Simulation summary

Within r2SCAN, rhombohedral NdMg$_2$Ni$_9$ (space group R$\bar{3}$m) (remark: 4f moments left out) is found to have a total magnetic moment per atom of 0.27 μB/atom. Within r2SCAN, monoclinic ordered PtGe$_{0.5}$Si$_{0.5}$ (space group P2$_1$/c) is found to have a total magnetic moment per atom of 0.00 μB/atom. monoclinic Se$_2$S (space group C2) was studied in r2SCAN, where its total magnetic moment per atom equals 0.00 μB/atom. Within r²SCAN+rVV10, TaRe (space group Pm-3m) is found to have a total magnetic moment per atom of 0.00 μB/atom. orthorhombic La$_2$Zn$_2$SbAsO$_2$ (space group Pmma) was studied in HSE06, where its total magnetic moment per atom equals 0.00 μB/atom. Within r2SCAN, trigonal Rh$_3$CuGa$_2$ (space group P$\bar{3}$m1) is found to have a total magnetic moment per atom of 0.00 μB/atom. Within r2SCAN, orthorhombic Sr$_4$CuFeO$_8$ (space group Cmmm) is found to have a total magnetic moment per atom of 0.00 μB/atom. orthorhombic YCoAl (space group Pnma) was studied in r2SCAN, where its total magnetic moment per atom equals 0.00 μB/atom. Within r2SCAN, tetragonal TiTaReAg (space group P4/nmm) is found to have a total magnetic moment per atom of 0.00 μB/atom. Within PBEsol, cubic CaHf$_8$Zr$_{12}$Nb$_6$N$_{27}$ (space group Fm$\bar{3}$m) is found to have a total magnetic moment per atom of 0.00 μB/atom. tetragonal Ba$_3$VSe$_5$ (space group I4/mcm) was studied in r²SCAN+rVV10 (remark: the magnetic order is undecided), where its total magnetic moment per atom equals 0.11 μB/atom. Within HSE06, K2Li2CuGaSe4 (space group Ibam) is found to have a total magnetic moment per atom of 0.00 μB/atom.